Simulation summary

When triclinic RbKMnFe4O9 in P-1, no. 2 is calculated with r2SCAN+U, the maximum magnetic moment on an individual atom is 3.97 μ_B, the saturation magnetic polarisation Js is 0.16 T and the energy advantage of parallel spin alignment over the best alternative arrangement is -179 meV per magnetic atom. When monoclinic PmCl2F in C2/c, no. 15 is calculated with r²SCAN, the V/N is 22.2 Å³ per atom. When triclinic NiMn(OH)6 in P1, no. 1 is calculated with r2SCAN+U+rVV10, the V/N is 7.7 Å³ per atom. When orthorhombic AgCuF3 in Imma, no. 74 is calculated with r²SCAN, the magnetic moment per atom is 0.20 μB per atom. We ran r2SCAN+rVV10 on cubic MnCuP in F-43m, no. 216 and found that its magnetic moment per atom is 0.00 μB per atom. When NaBiBe4N4 in I422 is calculated with r²SCAN, the formation energy from the elements is -0.58 eV per atom. We ran PBE on tetragonal LaAsTe in P4/nmm, no. 129 and found that its magnetic moment per atom is 0.00 μB per atom. We ran r2SCAN+rVV10 on CuNbCl6 in R3 and found that its volumetric mass density is 3.21 g cm⁻³, its energy above the lowest-energy combination of other phases is 5 meV/atom and its cohesive energy is 3.68 eV per atom. When rhombohedral HgWF6 in R-3, no. 148 (no spin) is calculated with r2SCAN+rVV10, the formation energy from the elements is -2.47 eV per atom. When rhombohedral LiMnCrCl6 in R3, no. 146 is calculated with r²SCAN, the magnetic moment per atom is 0.22 μB per atom. We ran r2SCAN+rVV10 on tetragonal CsAu2Bi in I4_1/amd, no. 141 and found that its volumetric mass density is 7.94 g cm⁻³, its cohesive energy is 2.87 eV per atom and its D(EF) is 0.139 per eV per atom. When beta-Cu2As2O7 is calculated with r²SCAN, the formation energy from the elements is -1.07 eV per atom. We ran r2SCAN+U on monoclinic Rb2UCl4F2 in C2/m, no. 12 and found that its formation energy from the elements is -2.69 eV per atom. We ran HSEsol on orthorhombic SrAg2SnSe4 in I222, no. 23 and found that its formation energy from the elements is -0.80 eV per atom. When orthorhombic Ca2Ni9ZnH in Cmm2, no. 35 is calculated with r²SCAN, the maximum magnetic moment on an individual atom is 0.60 μ_B, the saturation magnetic polarisation Js is 0.21 T, the spin polarization ratio at the Fermi energy (absolute value) is 49 % and the energy advantage of parallel spin alignment over the best alternative arrangement is 16 meV per magnetic atom. We ran r2SCAN+rVV10 on cubic BeSnF6 in Fm-3m, no. 225 and found that its volumetric mass density is 3.97 g cm⁻³ and its cohesive energy is 4.49 eV per atom. When kesterite-type Cu2ZnGeS4 is calculated with PBE, the magnetic moment per atom is 0.00 μB per atom. When monoclinic Ag3Fe2O5 in C2/m, no. 12 is calculated with r2SCAN+U, the V/N is 12.8 Å³ per atom. We ran PBE on hexagonal DyIr2Sb in P6_3/mmc, no. 194 and found that its volumetric mass density is 14.10 g cm⁻³ and its D(EF) is 0.72 per eV per atom. When tetragonal CuFeSe2 in P-42m, no. 111 is calculated with r²SCAN, the formation energy from the elements is -0.39 eV per atom. We ran HSE06 on pyrite-type MnSe2 in Pa-3 and found that its calculated minimum direct band gap is 1.88 eV. When monoclinic K2CuAuCl6 in P2_1/c, no. 14 is calculated with HSEsol, the calculated minimum direct band gap is 1.35 eV, the calculated SOC-corrected band gap is 1.32 eV, the volumetric mass density is 3.49 g cm⁻³ and the energy above the lowest-energy combination of other phases is 25 meV/atom. When trigonal CuGeI3 in P3m1, no. 156 is calculated with r2SCAN+D4, the layer exfoliation energy is 13.3 meV/Å². When tetragonal ThZnAsN in P4/nmm, no. 129 is calculated with r2SCAN+D4, the magnetic moment per atom is 0.00 μB per atom.